compound, symmetry, case, functional, remark, result
Y₃MnAl₃Ge₂, P6̄2m, "neutral yttrium vacancy (V_Y), 27-atom host supercell, chemical potentials taken from the elemental phases", r²SCAN, not the ground state, defect formation enthalpy ΔH_f 2.93 eV
Cd₇S₄Se₃, R3, -, r²SCAN, -, a-axis lattice constant 10.40 Å; c 9.636 Å
Zr₂PS₂, R3̄m, -, BEEF-vdW, -, average volume per atom 22.1 Å³/atom
ZrCuAl, P-6m2, "neutral B interstitial, 36-atom cell, from the pure elements", HSE, doubtful: it includes the strain energy of another functional's geometry, defect formation enthalpy ΔH_f 0.33 eV
Pt₇Cu₂, P3̄1m, -, HSE, -, theoretical band gap 0.00 eV
(100)-oriented YZnSbO surface, P4/nmm, 8.1 Å slab, BEEF-vdW, -, electron affinity χ 2.93 eV
Ti₆Ga₂C, P4/mmm, "niobium at the titanium position (Nb_Ti) (12-fold site), 1-in-24 replacement", GGA-PBEsol, -, mean density of states in a window of roughly ±0.4 eV centred on E_F 0.988 states/eV per atom
NaLiH₂S₂, C2, "neutral sodium-on-lithium antisite (Na_Li), 24-atom host supercell, chemical potentials taken from the elemental phases", r²SCAN, -, defect formation enthalpy ΔH_f 0.44 eV
Ti2V8GeSi5, P1, "neutral Ti vacancy, 32-atom cell", r²SCAN, -, average outward breathing displacement of the defect's nearest neighbours -0.118 Å; greatest distance moved by any host atom 0.379 Å
Y2ZnAl3, Fmmm, "neutral Y vacancy (next to 8 Al, 2 Y and 4 Zn), 36-atom cell, from the pure elements", r²SCAN, doubtful, defect formation enthalpy ΔH_f 3.27 eV
Ba₃NiRu₂Ir₃Sb₄As₂, C2, -, r²SCAN, -, density 8.790 g/cm³; mean distance to the closest neighbouring atom 2.675 Å; a-axis lattice constant 13.12 Å; lattice parameter b 6.088 Å; c 11.01 Å; lattice parameter β (conventional cell) 125.9 °
Sr₃Pt₇Zn₂, C2/m, "neutral platinum-on-zinc antisite (Pt_Zn), supercell size: 48 atoms", GGA-PBEsol, -, mean density of states in a window of roughly ±0.4 eV centred on E_F 0.500 states/eV per atom
CaAu₂Al, R3̄m, "magnesium at the calcium position (Mg_Ca), 1-in-8 replacement", r²SCAN, -, mean density of states in a window of roughly ±0.4 eV centred on E_F 0.414 states/eV per atom
(110)-oriented TiMnRuAl surface, F4̄3m, 4.2 Å slab, PBEsol+DMFT, -, highest long-lived on-site d-electron moment in the paramagnetic (PM) phase 2.901 Bohr magnetons; max. instantaneous d moment 3.199 Bohr magnetons
SrCa₂PSb, P4mm, -, HSE, -, average volume per atom 35.0 Å³/atom
K3ScH5F, P1, -, LDA, doubtful: it includes the strain energy of another functional's geometry, heat of formation -0.99 eV per atom